Calculated properties

rev-vdW-DF2 run on AlH2/Cu(111) (remark: this method missed its lab check; some starts fell apart, so it may be short-lived) finished: formation energy (against Al(s) and H2(g)) = -0.25 eV
optB88-vdW//rev-vdW-DF2 run on CCHCHCHC/Ir(211) (remark: the same calculation in rev-vdW-DF2 missed its lab check) finished: formation energy (against CH4(g) and H2(g)) = 4.48 eV
r²SCAN+rVV10//rev-vdW-DF2 run on cyclo[C(CHCH2)CHCHCHCH]* on Rh(211) (remark: the same calculation in rev-vdW-DF2 missed its lab check; the slab's lower magnetic state isn't used) finished: formation energy (against CH4(g) and H2(g)) = 5.43 eV
optB88-vdW//rev-vdW-DF2 run on SiH2OH/Ru(10-15) (remark: the same calculation in rev-vdW-DF2 missed its lab check; a bond is so stretched that an adsorbate may be little more than its pieces; some starts fell apart, so it may be short-lived) finished: formation energy (against H2O(g), SiH4(g) and H2(g)) = -3.03 eV
HSE06 run on interstitial F in amorphous In-Ga-Zn oxide (In:Ga:Zn = 2:1:2), at a site where it rests at charge -1 as a fluoride ion, with F bonded to Zn at 1.91 Å, Zn at 2.21 Å, In at 2.40 Å, Fermi level at the conduction band minimum, against ½F2 (remark: a learned potential made the glass; not checked against measurements; one site in one model) finished: formation energy (charge -1) = -3.09 eV
HISS run on interstitial H near the interface of h-BN on monolayer MoS2, 0.5 Å into the h-BN from interface 1, bonded to 1 N at charge +1, bonded to 1 S at charge -1, Fermi level at the VBM of monolayer MoS2, against H2 molecules (remark: one site in one model; not converged with the cell's size; not checked against measurements) finished: formation energy (charge +1) = -0.82 eV, formation energy (charge -1) = 3.53 eV
rev-vdW-DF2 run on CH2CN* on Si-terminated NiSi2(111) (remark: this method missed its lab check) finished: formation energy (against CH4(g), NH3(g) and H2(g)) = 2.98 eV
r²SCAN+rVV10//rev-vdW-DF2 run on BBB on MnP-type RhSi(011), Si-terminated, in the b < a < c axis setting (remark: the same calculation in rev-vdW-DF2 missed its lab check) finished: formation energy (against BH3(g) and H2(g)) = -1.11 eV
optB88-vdW//rev-vdW-DF2 run on cyclo[CH(SiI2)CHCHCHCH]* on Si-terminated TiSi(210) (b < c < a setting) (remark: the same calculation in rev-vdW-DF2 missed its lab check; some starts fell apart, so it may be short-lived) finished: formation energy (against HI(g), SiH4(g), CH4(g) and H2(g)) = 1.90 eV
HISS run on missing germanium atom near the interface of pseudomorphic Si0.75Ge0.25 on Si(001), 2.1 Å into the Si0.75Ge0.25 from interface 1, at a site bonded to 4 Si, Fermi level at the VBM of Si0.75Ge0.25, against Ge (remark: one site in one model; not checked against measurements) finished: formation energy (charge -2) = 6.21 eV
rev-vdW-DF2 run on BHOH/Mo(321) (remark: this method missed its lab check) finished: formation energy (against BH3(g), H2O(g) and H2(g)) = -3.30 eV
rev-vdW-DF2 run on CHCO/W(110) (remark: this method missed its lab check) finished: formation energy (against CH4(g), H2O(g) and H2(g)) = 0.89 eV